Simulation summary

trigonal zinc tantalum nitride ZnTaN2 (P3m1)
functional: r2SCAN meta-GGA
volume: 11.3 Å^3/atom

La2FeRhO6 (P21/c)
functional: r2SCAN+U
volume: 12.3 Å^3/atom

cubic lead tin telluride PbSn3Te4 (Pm-3m)
functional: r2SCAN+rVV10
volume: 32.4 Å^3/atom

ScVWO7 (P21/c)
functional: r2SCAN+rVV10
volume: 12.5 Å^3/atom

cubic MgCrRu2 intermetallic (Fm-3m)
functional: r2SCAN meta-GGA
volume: 13.3 Å^3/atom

monoclinic gold gallium zirconium oxide AuGaZrO4 (C2/c)
functional: r2SCAN meta-GGA
volume: 13.3 Å^3/atom

monoclinic barium molybdenum sulfide BaMoS3 (P21/m)
functional: r2SCAN meta-GGA
volume: 26.1 Å^3/atom

hexagonal hafnium sulfide Hf4S5 (P63/mmc)
functional: r2SCAN+rVV10
volume: 18.4 Å^3/atom

triclinic CaLaThB3N6 (P-1)
functional: r2SCAN+rVV10
volume: 12.1 Å^3/atom

monoclinic copper gallium oxide CuGa3O6 (Pc)
functional: r2SCAN meta-GGA
volume: 9.6 Å^3/atom

hexagonal cobalt palladium platinum silicide CoPd6PtSi4 (P-62m)
functional: r2SCAN meta-GGA
volume: 14.0 Å^3/atom

Ca2GaSnN3 (C2/m)
functional: r2SCAN meta-GGA
volume: 15.8 Å^3/atom

orthorhombic neptunium palladium antimonide NpPd2Sb (Pnma)
functional: r2SCAN+rVV10
volume: 20.3 Å^3/atom

Ca3CuNi2N3 (Cccm)
functional: r2SCAN meta-GGA
volume: 14.8 Å^3/atom

triclinic vanadium molybdenum fluoride VMoF8 (P-1)
functional: r2SCAN+U+rVV10
volume: 13.8 Å^3/atom

monoclinic strontium zinc iodide Sr2ZnI6 (P21/c)
functional: r2SCAN meta-GGA
volume: 47.7 Å^3/atom